- O vacancy–N complex in the interface region of SiO$_{2}$ on Si(001), model no. 3, 1.8 Å into the a-SiO$_{2}$ from interface 1: r2SCAN (remark: one site in one model; includes a wider rearrangement of the stack; the defect moves or rebonds away from this site; its depth differs with its charge; not checked against measurements) defect passivation energy with chemical potentials set by N$_{2}$ molecules (Fermi energy at Si midgap, negative if exothermic) -1.80 eV, NH$_{3}$ passivation energy E$_{pass}$ with 3/2 H$_{2}$ evolved (E$_{F}$ = E$_{v}$ + E$_{g}$/2 of Si, exothermic if negative) -0.81 eV
- amorphous In-Ga-Zn-O (In:Ga:Zn = 10:1:1), Ga atom (neighbours O at 1.83, 1.84 and 1.85 Å; H at 1.68 Å; nearest metal In at 2.89 Å; 1.68 Å from the defect) at an O vacancy holding two H (charge +2; as one H on metal and a hydroxyl; the missing O was bonded to 2 In and 1 Ga; nearest metals Ga at 1.8 Å, In at 2.0 Å, In at 2.3 Å, In at 3.2 Å and In at 3.5 Å): LAK ΔSCF on r2SCAN geometries (remark: not checked against measurements; a learned potential made the glass; without the cell's charged background, about 0.2 eV higher per unit of positive charge) ΔBE(Ga 2p) relative to the Ga mean in the defect-free film 0.54 eV
- amorphous GaZnO_x (Ga/Zn = 1/1), Ga atom (bonded to 4 O; 3.40 Å from the defect) at an O vacancy with one H 2.4 Å away (charge -1; as H on metal; the missing O was bonded to 1 Ga and 2 Zn; the metals nearest to the vacant site are Ga at 1.4 Å, Zn at 1.6 Å, Zn at 1.7 Å, Ga at 3.3 Å and Ga at 3.4 Å): r2SCAN (remark: such values missed their lab check; a learned potential made the glass; metals trap two of the electrons) C_Q(⁷¹Ga) 15.0 MHz, EFG asymmetry parameter η 0.77
- pristine NiAl(110), ordered monolayer of the phosphonic acid C6H7O3P (R-PO(OH)2 → RPO3H* + ½ H2, R = phenyl), coverage 3.46 molecules nm⁻², 2 per surface cell: BEEF-vdW on rev-vdW-DF2 geometries (remark: not checked against measurements) grafting energy per molecule from the vapour onto the ungrafted surface (favourable when negative) -2.26 eV, work function of the unfunctionalized surface 4.91 eV
- interstitial H in amorphous In-Ga-Mg-O with an In:Ga:Mg atomic ratio of 1:1:1, avg. over sites: HISS (remark: a learned potential made the glass; not checked against measurements; leaves out levels buried in the valence band, so may be too shallow; some of its traps are shallow in r2SCAN, and may ionise in a larger cell) KS defect level (filled) relative to CBM, q = -1, hydroxyl configuration beside two trapped electrons -1.85 eV
- intact Ga–O bond close to the SiO$_{2}$/polar-face GaN interface, 0.0 Å into the GaN from interface 1, the Ga face, (0001), of GaN against SiO2, total charge 0, reaction: among the atoms of Ga-O + HF, a step that breaks Ga-O, Ga-F and O-H and forms Ga-F, Ga-O and O-H: r2SCAN+rVV10 (remark: one path at one site in one model; may include a change elsewhere in the stack; not checked against measurements) E$_{IS}$ relative to neutral site + HF(g) -1.27 eV, ΔE$_{FS}$ vs. neutral site + HF(g) -1.93 eV
- Ge(110) with one F bonded to every outermost Ge atom, etch step Cl2(g) → Cl (on its neighbour Ge) + Cl (on the site's own Ge), with the surface's Ge-Ge (the named bond) parted (the first reaction of Cl2 near the Ge-Ge chain bond of (*Ge)(*GeF)GeF2; once the site has reacted with 1 F2), simulation cell with a 1.36 nm² cross-section parallel to the surface: ωB97M-V//r2SCAN+rVV10 (remark: r2SCAN+rVV10 missed its lab check on barriers; another bond may react more easily) E$_{a}$ from the adsorbed state 1.12 eV, E$_{TS}$ relative to the separated reactants 0.78 eV, reverse barrier 3.39 eV, overall activation barrier (maximum energy increase from any state to a subsequent one) 1.12 eV
- rock salt GaN with Mg on 8.33% of the cation sites and Ge on 8.33% of the cation sites, stress-free, one quasi-random Ga40Mg4Ge4N48 cell: PBEsol (remark: not checked against measurements) cell parameter a 4.226 angstrom
- the reactant complex of the gas-phase ligand exchange Rh(Me-amd)(CO)2 + Al(CH3)3 → Rh(CH3)(CO)2 + Al(Me-amd)(CH3)2, singlet; Me-amd: N,N'-dimethylacetamidinate: PBE0-D3(BJ)//ωB97X-D3(BJ) (remark: not checked against measurements) relative enthalpy at 298 K (vs. separated reactants) -94.3 kJ/mol
- hydroxylated monoclinic HfO2(-111), with 2.3 terminal OH and 2.3 bridging OH per nm², band of the antisymmetric Si-Cl stretch of Cl bonded to Hf and Si (one mode per cell) at the reacting site after the step O-H* + Si(nPr)Cl3 → O-Si(nPr)Cl2* + HCl, 1.3 nm² cell: rev-vdW-DF2 (remark: the product may have lower forms) average length of the bonds undergoing the stretching vibration 2.265 angstrom
- P21/c-phase ZrO$_{2}$ with 6.25% of cation sites La, 6.25% of cation sites Sc and 3.12% of O sites vacant to compensate charge, relaxed lattice parameters and positions (zero stress), one Zr$_{28}$La$_{2}$Sc$_{2}$O$_{62}$ SQS, no configurational averaging: r2SCAN+rVV10 average Born effective charge of La 4.26 e, average Born effective charge of Zr 5.25 e, average Born effective charge of Sc 3.94 e, average Born effective charge of O -2.63 e
- Ge$_{4}$SeS$_{3}$ in P$\bar{1}$, substitutional Ir impurity at the Ge site (Ir$_{Ge}$), ordered alloy, Wyckoff position 2i with 2 S and 1 Se neighbors at an average distance of 2.48 Å: HSE06 (remark: spin-orbit coupling matters here, and is left out; less sure for a partly filled d or f shell; a charge may not be stable) (+1/0) donor level above the valence band 0.72 eV, (+1/0) donor level below the conduction band 0.92 eV, (0/-1) acceptor level above the valence band 0.79 eV, (0/-1) acceptor level below the conduction band 0.84 eV, (-1/-2) double acceptor level above the valence band 1.23 eV, (-1/-2) double acceptor level below the conduction band 0.41 eV